{"formula": "zinc blende CdTe", "sg": "F-43m", "xc": "MS2", "computed band gap [eV]": 1.0, "experimental value": "band gap = 1.44 eV (β, 300 K)"}